Simulation summary

At the HSE06 (relaxed in HSE06) level, an O vacancy holding one H in amorphous In-Sc oxide (In:Sc = 5:1) (Fermi level at the conduction band minimum, against ½O2 and ½H2) (remark: a learned potential made the glass; not checked against measurements) shows a σ(E_f) over sites, q = +1 of 0.25 eV.